r²SCAN predicts that AgAu2Sn2 in Immm has a volume per atom of 22.6 Å³/atom.